DFT results

* Ta2Nb4In3C3 [C2/c]: r²SCAN principal component of the electric field gradient at the tantalum site 10.8 ×10²¹ V/m², tantalum electric field gradient (EFG) asymmetry parameter 0.07, Ta NQCC (absolute value) 825 MHz, highest Ta NQR frequency 177 MHz
* monoclinic Co2Ge3 (cobalt germanide) [C2/c, no. 15]: r²SCAN principal component of the electric field gradient at the cobalt site -2.87 ×10²¹ V/m², cobalt electric field gradient (EFG) asymmetry parameter 0.89, Co NQCC (absolute value) 29.1 MHz, highest Co NQR frequency 5.71 MHz
* orthorhombic InAsSe [Pnma, no. 62]: r²SCAN+rVV10 principal component of the electric field gradient at the indium site -15.3 ×10²¹ V/m², indium electric field gradient (EFG) asymmetry parameter 0.67, In NQCC (absolute value) 286 MHz, highest In NQR frequency 45.8 MHz, principal component of the electric field gradient at the arsenic site -11.6 ×10²¹ V/m², arsenic electric field gradient (EFG) asymmetry parameter 0.87
* rhombohedral YBi(BO3)2 [R-3, no. 148]: r²SCAN principal component of the electric field gradient at the yttrium site -4.99 ×10²¹ V/m², yttrium electric field gradient (EFG) asymmetry parameter 0.00, principal component of the electric field gradient at the bismuth site -6.82 ×10²¹ V/m², bismuth electric field gradient (EFG) asymmetry parameter 0.00, Bi NQCC (absolute value) 69.6 MHz, highest Bi NQR frequency 11.6 MHz
* monoclinic AlSbTe3 [P2_1/m, no. 11]: r²SCAN+rVV10 principal component of the electric field gradient at the aluminum site -1.65 ×10²¹ V/m², aluminum electric field gradient (EFG) asymmetry parameter 0.07, Al NQCC (absolute value) 5.83 MHz, highest Al NQR frequency 1.75 MHz, principal component of the electric field gradient at the antimony site 4.95 ×10²¹ V/m², antimony electric field gradient (EFG) asymmetry parameter 0.23
* orthorhombic PuCoC2 (plutonium cobalt carbide) [Amm2, no. 38]: r²SCAN principal component of the electric field gradient at the cobalt site 7.61 ×10²¹ V/m², cobalt electric field gradient (EFG) asymmetry parameter 0.39, Co NQCC (absolute value) 77.3 MHz, highest Co NQR frequency 16.3 MHz, principal component of the electric field gradient at the carbon site 2.08 ×10²¹ V/m², carbon electric field gradient (EFG) asymmetry parameter 0.99
* orthorhombic La2CuN (lanthanum copper nitride) [Cmcm, no. 63]: r²SCAN principal component of the electric field gradient at the copper site 7.56 ×10²¹ V/m², copper electric field gradient (EFG) asymmetry parameter 0.84, Cu NQCC (absolute value) 40.2 MHz, highest Cu NQR frequency 22.4 MHz, principal component of the electric field gradient at the nitrogen site -1.57 ×10²¹ V/m², nitrogen electric field gradient (EFG) asymmetry parameter 0.01
* SrCaSn2P2 [P4mm]: r²SCAN+rVV10 principal component of the electric field gradient at the strontium site 8.73 ×10²¹ V/m², strontium electric field gradient (EFG) asymmetry parameter 0.00, Sr NQCC (absolute value) 64.4 MHz, highest Sr NQR frequency 10.7 MHz, principal component of the electric field gradient at the calcium site 2.99 ×10²¹ V/m², calcium electric field gradient (EFG) asymmetry parameter 0.00